Calculated properties

compound; symmetry; case; method; remark; result
h-BN-like GaN with 8.33% In substitution on the cation sublattice, layers constrained to be planar; -; clamped to the wurtzite phase's (0001) plane at +2% biaxial strain, one quasi-random Ga44In4N48 cell; HSE06 on r2SCAN+rVV10 geometries; not checked against measurements; "highest filled level relative to the wurtzite film's (aligned at the anions) 0.27 eV; lowest empty level relative to the wurtzite film's (aligned at the anions) 0.30 eV"
ordered Mg0.5Zn0.5Se; No. 115; calcium atom occupying a magnesium lattice site, an ordered alloy, with the pure elements as reservoirs; rev-vdW-DF2 with HSE06 band edges; not checked against measurements; "formation energy with Fermi level in mid gap -0.48 eV; most stable charge with Fermi level in mid gap 0.00 e"
ferroelectric LiTaO3; R3c; interstitial Al; HSE06; "a lower state may be missing; a less sure level; may be too deep; the host's gap is unsure; the guest may have taken a host atom's site; this method missed its lab check"; transition level below conduction band (+3/+2) 0.33 eV
clean GaAs(001)(2×4)-β2; -; neutral S atom on As's site, 2.55 nm² cell; rev-vdW-DF2//r2SCAN+rVV10; "r2SCAN+rVV10 missed its lab check; the reference has a trapped carrier, so it depends on that one's depth"; "segregation energy from the seventh atomic layer to the top atomic layer (negative if favourable) -0.28 eV; segregation energy from the seventh atomic layer to the third atomic layer (a fourfold site) (negative if favourable) -0.40 eV; segregation energy from the seventh atomic layer to the fifth atomic layer (negative if favourable) -0.22 eV"
the transition state of the gas-phase abstraction B(CH3)3 + CF3 → B(CH2)(CH3)2 + CHF3; -; doublet path; ωB97X-D3(BJ); -; "magnitude of the imaginary frequency 1546 cm-1; total Hirshfeld charge on the first reactant's atoms 0.02 e; net spin population on the first reactant's atoms 0.46"
gas-phase protonolysis Nb(N(CH3)2)5 + HI → Nb(N(CH3)2)4I + HN(CH3)2; -; -; ωB97X-D3(BJ); -; "Nb-N distance (reacting bond in the first reactant) 2.03 Å; Nb-N Mayer bond order (reacting bond in the first reactant) 0.93; Hirshfeld charge on the Nb in the first reactant 0.85 e; H-I distance (reacting bond in the second reactant) 1.61 Å; H-I Mayer bond order (reacting bond in the second reactant) 0.99"
thermal ALD of CoSi2 on Co/Si-terminated CoSi2(110) from Co(EtCp)2, then SiH3CH3; -; doses: 10 Pa for 2 s then 100 Pa for 10 s, with 5 s purges; a mean-field microkinetic model on rev-vdW-DF2 (worse than guessing on published processes); "this model missed its lab check; growth from the precursor alone may be false; the model has no sink for the precursor's carbon, so any that stays limits growth; no growth of CoSi2, with solid C favoured; that may be false, as this functional puts deposition too far uphill"; "net Co growth per cycle (100 °C) 0.00 atoms/nm²; net Si growth per cycle (100 °C) 0.00 atoms/nm²; net Co growth per cycle (200 °C) 0.00 atoms/nm²; net Si growth per cycle (200 °C) 0.00 atoms/nm²"
protonolysis reaction Ti(CH3)Cl3(g) + HI(g) → TiCl3I(g) + CH4(g); -; -; PW6B95-D3(BJ)//ωB97X-D3(BJ); the same calculation in ωB97M-V missed its lab check on transition metals' reaction enthalpies; reaction enthalpy at 298 K -152.6 kJ/mol